HISS predicts that Ga on Si's site next to Te on Si's site in diamond cubic Si (space group Fd-3m) (net spin 0 μB at charge +1 and 1 μB at charge 0) (remark: depends on the cell's size) has a configuration-coordinate difference ΔQ between the q = +1 and q = 0 equilibrium geometries of 0.61 amu^½ Å and a ΔR_max between charge states +1 and 0 of 0.03 angstrom.

HISS predicts that interstitial N in HfZrO4 (space group Pc) (net spin 0 μB at charge +3 and 1 μB at charge +2, in a metastable form at charge +2) has a configuration-coordinate difference ΔQ between the q = +3 and q = +2 equilibrium geometries of 6.73 amu^½ Å and a ΔR_max between charge states +3 and +2 of 1.03 angstrom.

r2SCAN meta-GGA predicts that a complex of a Mg-for-Ga substitution and a Ga vacancy (MgGa–VGa) in hexagonal gallium nitride (total spin moment of 2 μB in the +2 charge state and 1 μB in the +1 charge state) (remark: the same atoms are lower as another defect; one charge would lose its carrier to a band) has a configuration-coordinate difference ΔQ between the q = +2 and q = +1 equilibrium geometries of 1.79 amu^½ Å and a ΔR_max between charge states +2 and +1 of 0.19 angstrom.

HISS predicts that a complex of an O vacancy and a H interstitial (V_O–Hᵢ) in monoclinic hafnium oxide (O site surrounded by 3 Hf atoms averaging 2.08 Å away, m_tot(q = +2) = 1 μB, m_tot(q = +1) = 0 μB, q = +2 not in its ground-state configuration) (remark: one charge is never the lowest (negative U); the pair isn't bound at some charges) has a configuration-coordinate difference ΔQ between the q = +2 and q = +1 equilibrium geometries of 3.54 amu^½ Å and a ΔR_max between charge states +2 and +1 of 0.16 angstrom.

HISS gives Sc on C's site in C (space group Fd-3m) (net spin 1 μB at charge 0 and 0 μB at charge -1) a configuration-coordinate difference ΔQ between the q = 0 and q = -1 equilibrium geometries of 2.50 amu^½ Å and a ΔR_max between charge states 0 and -1 of 0.33 angstrom.

DD-r2SCAN gives a Se-for-O substitution (SeO) in monoclinic zirconia (space group P2₁/c) (3-coordinate O site, mean O–Zr bond length 2.09 Å, spin-only moments 0 μB (charge 0) and 1 μB (charge -1)) a configuration-coordinate difference ΔQ between the q = 0 and q = -1 equilibrium geometries of 1.87 amu^½ Å and a ΔR_max between charge states 0 and -1 of 0.18 angstrom.

HISS predicts that a complex of a N-for-O substitution and a H interstitial (N_O–Hᵢ) in β-gallium oxide (space group C2/m) (O site surrounded by 3 Ga atoms averaging 1.87 Å away, m_tot(q = +1) = 1 μB, m_tot(q = 0) = 0 μB, q = 0 not in its ground-state configuration) (remark: one charge is never the lowest (negative U)) has a configuration-coordinate difference ΔQ between the q = +1 and q = 0 equilibrium geometries of 2.04 amu^½ Å and a ΔR_max between charge states +1 and 0 of 0.17 angstrom.

HSE06 hybrid DFT predicts that a Si antisite on the Hf site (SiHf) in hafnon (hafnium silicate) (total spin moment of 1 μB in the +1 charge state and 0 μB in the 0 charge state) (remark: the same atoms are lower as another defect) has a configuration-coordinate difference ΔQ between the q = +1 and q = 0 equilibrium geometries of 2.50 amu^½ Å and a ΔR_max between charge states +1 and 0 of 0.13 angstrom.

HSE06 hybrid DFT predicts that Cu on Zn's site next to a vacancy of O in wurtzite ZnO (space group P63mc) (net spin 1 μB at charge 0 and 0 μB at charge -1) (remark: one charge is never the lowest (negative U)) has a configuration-coordinate difference ΔQ between the q = 0 and q = -1 equilibrium geometries of 4.60 amu^½ Å and a ΔR_max between charge states 0 and -1 of 0.50 angstrom.

r2SCAN meta-GGA predicts that a N-for-S substitution (NS) in zinc blende ZnS (space group F4̄3m) (total spin moment of 1 μB in the +2 charge state and 0 μB in the +1 charge state) (remark: it has rearranged away from the named sites; one charge would lose its carrier to a band) has a configuration-coordinate difference ΔQ between the q = +2 and q = +1 equilibrium geometries of 6.34 amu^½ Å and a ΔR_max between charge states +2 and +1 of 0.59 angstrom.

HISS gives a vanadium-for-Y substitution in cubic yttrium oxide (space group Ia3̄) (6-coordinate Y site, mean Y–O bond length 2.28 Å, spin-only moments 2 μB (charge 0) and 3 μB (charge -1)) a configuration-coordinate difference ΔQ between the q = 0 and q = -1 equilibrium geometries of 1.86 amu^½ Å and a ΔR_max between charge states 0 and -1 of 0.17 angstrom.

r2SCAN meta-GGA gives a complex of a Ti-for-Si substitution and a H interstitial (Ti_Si–Hᵢ) in beta-silicon nitride (spin state with total moment 0 μB for defect charge +1 and 1 μB for defect charge 0, metastable form of the defect at charge 0) a configuration-coordinate difference ΔQ between the q = +1 and q = 0 equilibrium geometries of 1.15 amu^½ Å and a ΔR_max between charge states +1 and 0 of 0.12 angstrom.

HISS gives a Tc-for-Al substitution (TcAl) in wurtzite aluminum nitride (space group P6₃mc) (total spin moment of 1 μB in the +1 charge state and 0 μB in the 0 charge state) a configuration-coordinate difference ΔQ between the q = +1 and q = 0 equilibrium geometries of 1.24 amu^½ Å and a ΔR_max between charge states +1 and 0 of 0.10 angstrom.

HISS gives a Re-for-W substitution (ReW) in 2H-tungsten diselenide (space group P6₃/mmc) (total spin moment of 0 μB in the +1 charge state and 1 μB in the 0 charge state) a configuration-coordinate difference ΔQ between the q = +1 and q = 0 equilibrium geometries of 3.51 amu^½ Å and a ΔR_max between charge states +1 and 0 of 0.17 angstrom.

r2SCAN meta-GGA gives a Mg-for-Si substitution (MgSi) in 3C-silicon carbide (total spin moment of 1 μB in the -1 charge state and 0 μB in the -2 charge state) a configuration-coordinate difference ΔQ between the q = -1 and q = -2 equilibrium geometries of 0.71 amu^½ Å and a ΔR_max between charge states -1 and -2 of 0.07 angstrom.

HSE06 hybrid DFT predicts that a B interstitial (Bᵢ) in alpha-quartz silica (spin state with total moment 0 μB for defect charge +1 and 1 μB for defect charge 0, metastable form of the defect at charge +1) (remark: one charge is never the lowest (negative U)) has a configuration-coordinate difference ΔQ between the q = +1 and q = 0 equilibrium geometries of 4.22 amu^½ Å and a ΔR_max between charge states +1 and 0 of 0.51 angstrom.

HISS gives a complex of a W-for-In substitution and a Ga vacancy (WIn–VGa) in monoclinic IGZO (space group P2/m) (ordered cation arrangement, at the In site with 6 O nearest neighbours, mean distance 2.19 Å, net magnetization 1 μB in charge state +1 and 0 μB in charge state 0, metastable structure in charge state +1) (remark: the same atoms are lower as another defect) a configuration-coordinate difference ΔQ between the q = +1 and q = 0 equilibrium geometries of 4.75 amu^½ Å and a ΔR_max between charge states +1 and 0 of 0.24 angstrom.

r2SCAN meta-GGA gives a Hg-for-Sn substitution (HgSn) in cassiterite (tin dioxide) (total spin moment of 2 μB in the 0 charge state and 1 μB in the -1 charge state) a configuration-coordinate difference ΔQ between the q = 0 and q = -1 equilibrium geometries of 1.39 amu^½ Å and a ΔR_max between charge states 0 and -1 of 0.13 angstrom.

HSE06 hybrid DFT gives interstitial oxygen near the Al₂O₃/Si(001) heterointerface (1.9 Å into the Si from interface 2, lower (001) face of Si against Al₂O₃, bonded to 2 Si at charge 0 and to 2 Si at charge -2) (remark: one site in one model; includes a wider rearrangement of the stack; its rebonding leaves an atom further out short of a bond; not converged with the cell's size; its depth differs with its charge; this method missed its lab check; includes rebonding) a configuration-coordinate difference ΔQ between the 0 and -2 charge states of 16.4 amu^½ Å.

HISS gives a Ge vacancy (VGe) in tetragonal germanium dioxide (total spin moment of 1 μB in the -3 charge state and 0 μB in the -4 charge state) a configuration-coordinate difference ΔQ between the q = -3 and q = -4 equilibrium geometries of 2.41 amu^½ Å and a ΔR_max between charge states -3 and -4 of 0.18 angstrom.

HISS gives a Mo interstitial (Moᵢ) in alpha-alumina (total spin moment of 2 μB in the +4 charge state and 3 μB in the +3 charge state) (remark: the same atoms are lower as another defect; an unsure charge correction) a configuration-coordinate difference ΔQ between the q = +4 and q = +3 equilibrium geometries of 1.00 amu^½ Å and a ΔR_max between charge states +4 and +3 of 0.09 angstrom.

HSE06 hybrid DFT gives interstitial H near the interface of nitrided SiO2 on Si(110) (depth of 5.1 Å in amorphous SiO₂ from interface 2, 1 O neighbor(s) in charge state +1, 1 Si neighbor(s) in charge state -1) (remark: one site in one model; one charge is only metastable; its depth differs with its charge; this method missed its lab check; includes rebonding) a configuration-coordinate difference ΔQ between the +1 and 0 charge states of 4.9 amu^½ Å.

HSE06 hybrid DFT predicts that Ga_Si near the SiO₂/Al₀.₂₅Ga₀.₇₅N polar-face interfaces (5.8 Å into amorphous SiO₂ from interface 2 (N face, (0001̄), of Al₀.₂₅Ga₀.₇₅N), site bonded to 4 O) (remark: one site in one model; includes a wider rearrangement of the stack; involves a charge at which the stack's own anions bond to each other; this method missed its lab check; includes rebonding) has a configuration-coordinate difference ΔQ between the +1 and -1 charge states of 18.4 amu^½ Å.

HISS gives a Te vacancy (VTe) in cubic zinc telluride (space group F4̄3m) (total spin moment of 0 μB in the +2 charge state and 1 μB in the +1 charge state) (remark: one charge is never the lowest (negative U)) a configuration-coordinate difference ΔQ between the q = +2 and q = +1 equilibrium geometries of 8.65 amu^½ Å and a ΔR_max between charge states +2 and +1 of 0.94 angstrom.

HSE06 hybrid DFT predicts that interstitial In in zinc-blende InP (space group F-43m) (net spin 0 μB at charge +3 and 1 μB at charge +2) has a configuration-coordinate difference ΔQ between the q = +3 and q = +2 equilibrium geometries of 1.41 amu^½ Å and a ΔR_max between charge states +3 and +2 of 0.06 angstrom.

r2SCAN meta-GGA predicts that a N-for-O substitution (NO) in anatase titanium dioxide (space group I4₁/amd) (spin state with total moment 1 μB for defect charge +6 and 0 μB for defect charge +5, metastable form of the defect at charge +6) (remark: it has rearranged away from the named sites; one charge is never the lowest (negative U); an unsure charge correction; one charge would lose its carrier to a band) has a configuration-coordinate difference ΔQ between the q = +6 and q = +5 equilibrium geometries of 1.90 amu^½ Å and a ΔR_max between charge states +6 and +5 of 0.15 angstrom.

HSE06 hybrid DFT predicts that SiO₂/GaN(11̄00) interface with a nearby nitrogen vacancy (1.8 Å from the interface 2 plane, in GaN, coordinated to 4 Ga) (remark: one site in one model; a metastable level; the defect moves or rebonds away from this site; its rebonding leaves an atom further out short of a bond; not converged with the cell's size; a charge may be bound only by the small cell; this method missed its lab check; includes rebonding) has a configuration-coordinate difference ΔQ between the +3 and +2 charge states of 6.3 amu^½ Å.

DD-r2SCAN gives a P-vacancy complex (PGe–VGe) in α-germanium (total spin moment of 1 μB in the 0 charge state and 0 μB in the -1 charge state) (remark: the spin is unsure; depends on the cell's size) a configuration-coordinate difference ΔQ between the q = 0 and q = -1 equilibrium geometries of 2.49 amu^½ Å and a ΔR_max between charge states 0 and -1 of 0.21 angstrom.

r2SCAN meta-GGA gives a Nb-for-Ga substitution (NbGa) in zinc blende gallium phosphide (space group F4̄3m) (total spin moment of 1 μB in the +1 charge state and 2 μB in the 0 charge state) a configuration-coordinate difference ΔQ between the q = +1 and q = 0 equilibrium geometries of 1.07 amu^½ Å and a ΔR_max between charge states +1 and 0 of 0.04 angstrom.

r2SCAN meta-GGA gives a Sc vacancy (VSc) in cubic scandium oxide (6-coordinate Sc site, mean Sc–O bond length 2.12 Å, spin-only moments 0 μB (charge +1) and 1 μB (charge 0)) (remark: the spin is unsure; may be a broken-symmetry spin state) a configuration-coordinate difference ΔQ between the q = +1 and q = 0 equilibrium geometries of 1.56 amu^½ Å and a ΔR_max between charge states +1 and 0 of 0.13 angstrom.

r2SCAN meta-GGA predicts that P on Si's site in Si2N2O (space group Cmc21) (net spin 0 μB at charge -1 and 1 μB at charge -2) (remark: it has rearranged away from the named sites; one charge is never the lowest (negative U)) has a configuration-coordinate difference ΔQ between the q = -1 and q = -2 equilibrium geometries of 4.58 amu^½ Å and a ΔR_max between charge states -1 and -2 of 0.57 angstrom.